Compound & Theory & Remark & Distance from the Lu atom to its nearest neighbour, S (charge +1) [Å] & Bader charge of the Lu atom (charge +1) [e] & Net spin moment (charge 0) [μB] & Distance from the Lu atom to its nearest neighbour, S (charge 0) [Å] & Bader charge of the Lu atom (charge 0) [e] & Distance from the Lu atom to its nearest neighbour, S (charge -1) [Å] \\
\hline
Lu on W's site in free-standing monolayer 2H-WS2 & DFT-HSE06 & such sites, shapes and spins missed their lab check & 2.56 & 1.78 & 1 & 2.57 & 1.76 & 2.56 \\